DFT results

Ge3 O1 Ti5 (P63/mcm) by HSE06 => D(E) averaged from about 0.4 eV below to about 0.4 eV above E_F 0.373 states/eV per atom
B1 W2 (I4/mcm) by BLYP => D(E) averaged from about 0.4 eV below to about 0.4 eV above E_F 0.575 states/eV per atom
ZrTaC2 (P3m1), neutral Zr vacancy (site 2 of 3), 36-atom cell by HSEsol+SOC => D(E) averaged from about 0.4 eV below to about 0.4 eV above E_F 0.223 states/eV per atom
Hf4 In2 N7 Sc1 (C2/m), Ge_In, 1 of 4 replaced by vdW-DF2 => D(E) averaged from about 0.4 eV below to about 0.4 eV above E_F 0.185 states/eV per atom
PtCu2Al (I-4m2), Si substituting for Al, 1 in 8 by HSE06 => D(E) averaged from about 0.4 eV below to about 0.4 eV above E_F 0.275 states/eV per atom
Fe3 Si1 (Fm-3m), Pt_Si, 1 of 8 replaced by vdW-DF2 => D(E) averaged from about 0.4 eV below to about 0.4 eV above E_F 1.020 states/eV per atom, spin polarization near the Fermi level -10.50 %, total magnetization of the cell 43.49 μ_B, largest local spin magnetic moment μ_spin 2.491 μ_B
Hf3 Te2 (I4/mmm), Cu_Hf (13-fold site), 1 of 15 replaced by HSE06 => D(E) averaged from about 0.4 eV below to about 0.4 eV above E_F 0.408 states/eV per atom
Ir3NiB3 (R-3), Se substituting for B, 16.7% Se by rev-vdW-DF2 => D(E) averaged from about 0.4 eV below to about 0.4 eV above E_F 0.379 states/eV per atom
Ag1 Au1 Cr1 Pd1 (Pmmm) by r²SCAN => D(E) averaged from about 0.4 eV below to about 0.4 eV above E_F 0.513 states/eV per atom, spin polarization near the Fermi level 64.88 %, G_VRH 47.12 GPa, Hill-averaged Young's modulus 126.4 GPa, largest local spin magnetic moment μ_spin 3.922 μ_B, CrPdAu2–CrPdAg2 mixing energy (P4/mmm endmembers as reference) -21.87 meV per atom
HfCu4Zn (F-43m), neutral Hf-on-Cu antisite, 24-atom cell by r2SCAN+SOC => D(E) averaged from about 0.4 eV below to about 0.4 eV above E_F 0.415 states/eV per atom
Au5 Ba4 Ge3 (Cm), Au_Ge[0] (next to 2 Au and 1 Ge), supercell size: 36 atoms by r²SCAN => D(E) averaged from about 0.4 eV below to about 0.4 eV above E_F 0.380 states/eV per atom
FeIr3 (Pm-3m), Rh substituting for Ir, 1 in 24 by r²SCAN => D(E) averaged from about 0.4 eV below to about 0.4 eV above E_F 0.861 states/eV per atom, spin polarization near the Fermi level 22.83 %, total magnetization of the cell 29.74 μ_B, largest local spin magnetic moment μ_spin 3.284 μ_B
Ti2AlSn (P4/mmm), neutral Al vacancy, 32-atom cell by r²SCAN => D(E) averaged from about 0.4 eV below to about 0.4 eV above E_F 0.738 states/eV per atom
C6 Hf1 Ta5 (P-3m1), Ta_Hf[0], supercell size: 48 atoms by HSE06 => D(E) averaged from about 0.4 eV below to about 0.4 eV above E_F 0.251 states/eV per atom
Ge1 Si7 Ti3 W1 (P2), V_Si[0] (site 6 of 7), supercell size: 36 atoms by HSE06 => D(E) averaged from about 0.4 eV below to about 0.4 eV above E_F 0.296 states/eV per atom
Mo3 Pt2 W3 (P4mm) by r2SCAN+SOC => D(E) averaged from about 0.4 eV below to about 0.4 eV above E_F 0.761 states/eV per atom
Ti4VO8 (C2/m), neutral Ti vacancy (site 1 of 3), 26-atom cell by r2SCAN+rVV10 => D(E) averaged from about 0.4 eV below to about 0.4 eV above E_F 0.224 states/eV per atom, spin polarization near the Fermi level 26.98 %, largest local spin magnetic moment μ_spin 1.421 μ_B
As1 Sb1 Sc2 (P63/mmc), Te_Sb, 1 of 8 replaced by PBEsol (remark: doubtful) => D(E) averaged from about 0.4 eV below to about 0.4 eV above E_F 0.358 states/eV per atom
NaCl-type InAs, Re_In, 1 of 16 replaced by HSE06 (remark: doubtful) => D(E) averaged from about 0.4 eV below to about 0.4 eV above E_F 0.361 states/eV per atom
Au6 Sr2 Zn3 (R-3c), V_Sr[0], supercell size: 44 atoms by vdW-DF-C09 => D(E) averaged from about 0.4 eV below to about 0.4 eV above E_F 0.341 states/eV per atom
Al1 Ni5 (Cmmm), Au_Ni (site 2 of 3), 1 of 30 replaced by PBEsol => D(E) averaged from about 0.4 eV below to about 0.4 eV above E_F 1.210 states/eV per atom, spin polarization near the Fermi level -23.24 %, total magnetization of the cell 6.536 μ_B, largest local spin magnetic moment μ_spin 0.273 μ_B
Mo1 Ta2 Ti6 (P-3) by LDA => D(E) averaged from about 0.4 eV below to about 0.4 eV above E_F 1.200 states/eV per atom
Ir1 Ni3 Sc2 (R-3m), Mn_Sc, 1 of 8 replaced by HSE06 (remark: doubtful: the cell isn't fully relaxed) => D(E) averaged from about 0.4 eV below to about 0.4 eV above E_F 0.442 states/eV per atom, spin polarization near the Fermi level -28.39 %, total magnetization of the cell 10.88 μ_B, largest local spin magnetic moment μ_spin 4.399 μ_B
TaNbAl2F10 (C2/m) by LDA (remark: doubtful: the cells may differ in a second way, such as a distortion that only some of them made, so their differences needn't come from the stated change) => D(E) averaged from about 0.4 eV below to about 0.4 eV above E_F 0.897 states/eV per atom
Sn1 Te2 (P63mc), I_Te (site 1 of 2), 1 of 16 replaced by HSE06 => D(E) averaged from about 0.4 eV below to about 0.4 eV above E_F 0.251 states/eV per atom
Ca2 Ga1 Pt2 Sn3 (Cm), Ga_Pt[0] (next to 3 Ca, 2 Ga and 4 Sn), supercell size: 32 atoms by vdW-DF3-opt1 => D(E) averaged from about 0.4 eV below to about 0.4 eV above E_F 0.340 states/eV per atom
Ge2 Te16 Ti9 (Cm), close dopant pair by HSE06 => D(E) averaged from about 0.4 eV below to about 0.4 eV above E_F 0.312 states/eV per atom
MoIr2Co (Cmcm) by r2SCAN+rVV10 => D(E) averaged from about 0.4 eV below to about 0.4 eV above E_F 0.805 states/eV per atom
Hf3 S1 Se3 Te2 (P3m1), V_Te[0] (site 1 of 2), supercell size: 36 atoms by r2SCAN+SOC => D(E) averaged from about 0.4 eV below to about 0.4 eV above E_F 0.256 states/eV per atom
Li3 Na5 (Im-3m), Bi_Na (next to 8 Na), 1 of 20 replaced by SCAN => D(E) averaged from about 0.4 eV below to about 0.4 eV above E_F 0.440 states/eV per atom
As1 Bi1 Ru1 (P21/c) by HSE06 => D(E) averaged from about 0.4 eV below to about 0.4 eV above E_F 0.486 states/eV per atom
C1 Ga1 Hf2 (R-3m), V_C[0], supercell size: 28 atoms by r²SCAN => D(E) averaged from about 0.4 eV below to about 0.4 eV above E_F 0.341 states/eV per atom